crystal  space group  system  method  ΔE_sub [eV]
MgPdNiO4  Imma  Ir substituting for Pd, 1 in 4  r2SCAN+rVV10  -0.69